Simulation summary

Within HSE12, Ag2HgGeSOTe2 (space group No. 1) is found to have an effective mass of electrons of 0.11 m_0.
Within r²SCAN, Ta2S3 (space group No. 11) is found to have an atomic volume of 17.8 A^3/atom.
A neutral Nb-on-Zr antisite (site 4 of 4) in Zr4TiNbN6 (space group P3m1) (48-atom cell, from the pure elements) was studied in GGA-PBEsol (remark: doubtful: the cells may differ in a second way, such as a distortion that only some of them made, so their differences needn't come from the stated change), where its ΔEf equals 1.38 eV.
A neutral interstitial fluorine atom (F_i) in Hg2STe (space group No. 122) (pure-element reservoirs, 32-atom supercell) was studied in HSE (remark: doubtful: it includes the strain energy of another functional's geometry), where its ΔEf equals -0.89 eV.
Within SOGGA, a nanosheet of Ge6SnSe8 (space group No. 148) (2-layer slab) is found to have a CBM depth below vacuum of 4.71 eV.
Within HSE, a platinum atom occupying a gold lattice site (Pt_Au) (14-fold site) in Ca4Au3Sb (space group No. 139) (sublattice concentration 1/12) (remark: doubtful) is found to have a density of states N(E) averaged over approximately EF ± 0.4 eV of 0.370 states/eV per atom.
Within r²SCAN, Sc5GeS5 (space group No. 12) is found to have a calculated E_gap of 0.00 eV.
Within optB88-vdW, HfZr2TiN4 (space group No. 187) is found to have a density of states N(E) averaged over approximately EF ± 0.2 eV of 0.299 states/eV per atom.
An erbium atom occupying a titanium lattice site (Er_Ti) in columbite TiO2 (sublattice concentration 1/16) was studied in r²SCAN, where its total spin magnetic moment of the cell equals 4 μ_B and its largest atomic spin magnetic moment equals 3.291 μ_B.
Ga2AlN2P (space group No. 156) was studied in r²SCAN, where its density of states N(E) averaged over approximately EF ± 0.4 eV equals 0.062 states/eV per atom.
The (110) surface of Sc3VRu4 (space group P4/mmm) (8.8 Å film) was studied in GGA-PBEsol, where its density of states N(E) averaged over approximately EF ± 0.2 eV equals 0.878 states/eV per atom.
Within r²SCAN+rVV10, an aluminum atom occupying a manganese lattice site (Al_Mn) in Mg2MnO3 (space group No. 71) (sublattice concentration 1/6) is found to have a substitutional energy of 0.25 eV.
The (11-20) surface of Pt2Zn4AlSi (space group P-6m2) (4.2 Å film) was studied in HSE, where its vacuum work function equals 4.49 eV.
BaBi2B2O7 (space group No. 155) was studied in GGA-PBEsol, where its atomic volume equals 14.3 A^3/atom.
The (100) surface of Ga4AlAs5 (space group I-4) (9.0 Å film) was studied in GGA-PBEsol, where its CBM depth below vacuum equals 4.08 eV.
A cobalt atom occupying a nickel lattice site (Co_Ni) in Na2NiFeF7 weberite (sublattice concentration 1/4) was studied in r²SCAN+rVV10 (remark: not the ground state), where its total spin magnetic moment of the cell equals 29 μ_B and its largest atomic spin magnetic moment equals 4.160 μ_B.